Simulation summary

PBE+D3(BJ) gives hexagonal MoSbBr [#187] an average DOS within approximately ±0.2 eV of the Fermi level of 1.026 states/eV per atom.
DFT (PBEsol) predicts that orthorhombic NbNBr [#31] has an average DOS within approximately ±0.2 eV of the Fermi level of 0.443 states/eV per atom.
DFT-LDA gives Ga2NP [P-6m2] (on the lattice of Al2NP) (remark: doubtful) an average DOS within approximately ±0.2 eV of the Fermi level of 0.086 states/eV per atom.
Experiment gives unstrained PbFe0.5Nb0.5O3 (alloy, rhombohedral perovskite, R3) an ordered moment of 2.55 μB (polycrystal, for Fe, 4.2 K, neutron diffraction). DFT (PBEsol) gives tetragonal Pb$_{2}$FeNbO$_{6}$ [#123] (in the Ba$_{2}$FeNbO$_{6}$ lattice) an average DOS within approximately ±0.2 eV of the Fermi level of 0.264 states/eV per atom, a spin polarization P close to the Fermi level of -49.07 % and a largest on-site spin moment of 3.480 Bohr magnetons.
LAK predicts that orthorhombic Cu$_{2}$NiSn [#63] (+1% biaxial strain parallel to (001)) has an average DOS within approximately ±0.2 eV of the Fermi level of 0.447 states/eV per atom.
DFT-LDA gives a sheet of TaS2 an average DOS within approximately ±0.2 eV of the Fermi level of 0.499 states/eV per atom.
DFT-LDA gives cubic LiZn [#221] an average DOS within approximately ±0.2 eV of the Fermi level of 0.293 states/eV per atom, a Fermi velocity averaged over the Fermi surface of 11.09 10⁵ m/s and a relative energy E$_{rel}$ (reference: Fd$\bar{3}$m structure) of 81.70 meV per atom.
AM05 gives Ag3Zn [Pm-3m] (on the lattice of Pt3Zn) an average DOS within approximately ±0.2 eV of the Fermi level of 0.259 states/eV per atom and a Fermi velocity averaged over the Fermi surface of 12.15 10⁵ m/s.
DFT (PBEsol) predicts that monoclinic Ti$_{2}$PdNiSi$_{4}$ [#6] (applied [010]–[001] shear of +4.5%) (remark: doubtful) has an average DOS within approximately ±0.2 eV of the Fermi level of 0.334 states/eV per atom.
PBEsol+D3(BJ) predicts that hexagonal Cu$_{2}$BiSb [#187] has an average DOS within approximately ±0.2 eV of the Fermi level of 0.422 states/eV per atom and a Fermi velocity averaged over the Fermi surface of 7.807 10⁵ m/s.
MS2 predicts that orthorhombic ScHf$_{2}$Nb [#25] (-2% biaxial strain parallel to (001)) has an average DOS within approximately ±0.2 eV of the Fermi level of 0.923 states/eV per atom, a Fermi velocity averaged over the Fermi surface of 2.936 10⁵ m/s, a strain-induced change in total energy of 10.27 meV per atom and a mean biaxial stress (tension positive) of -3.772 GPa.
PBE+D3(BJ) predicts that hexagonal AlVTe$_{4}$ [#187] (in the GaVTe$_{4}$ lattice) has an average DOS within approximately ±0.2 eV of the Fermi level of 0.671 states/eV per atom, a spin polarization P close to the Fermi level of -31.64 % and a largest on-site spin moment of 0.929 Bohr magnetons.
DFT (PBEsol) predicts that hexagonal IrRhAg$_{6}$ [#187] has an average DOS within approximately ±0.2 eV of the Fermi level of 0.876 states/eV per atom.
DFT (PBE) gives MnPtAgAl [F-43m] an average DOS within approximately ±0.2 eV of the Fermi level of 0.426 states/eV per atom, a Fermi velocity averaged over the Fermi surface of 6.884 10⁵ m/s, a spin polarization P close to the Fermi level of -24.10 % and a largest on-site spin moment of 4.034 Bohr magnetons.
DFT-LDA gives rhombohedral InSbTe$_{3}$ [#160] (remark: doubtful) an average DOS within approximately ±0.2 eV of the Fermi level of 0.198 states/eV per atom.
DFT (r2SCAN) predicts that trigonal HgSiN$_{2}$ [#156] (+2.4% biaxial strain parallel to (11$\bar{2}$0)) (remark: doubtful) has an average DOS within approximately ±0.2 eV of the Fermi level of 0.103 states/eV per atom.